HSE06@PBE predicts that a (010) slab of Ga2GeSiO7 (Cm, #8) (4.1 Å thick film) has a calculated minimum direct band gap of 3.471 eV.
DFT-PBEsol predicts that a zinc substitutional on lithium (Zn_{Li}) in CoFeLi2O4 (R-3m, #166) (substituted fraction x = 1/8) has an a of 2.823 Å, a unit-cell edge length c of 28.36 Å, an average bond length at the dopant site (6 nearest neighbors) of 2.065 Å and a volumetric strain based on volume per atom of 3.085 %.
DFT (LDA) predicts that AgCuNi2Y4Mg2 (Amm2, #38) has a heat of formation of -0.35 eV atom⁻¹.
Stillinger-Weber (force field) predicts that Zn4HgSeS2Te2 (R3m, #160) (remark: doubtful: the cell and its end members may not have kept one structure) has an E_mix (ref. HgZn4Se3Te2 and HgZn4S3Te2, both R3m) of 7.017 meV per atom.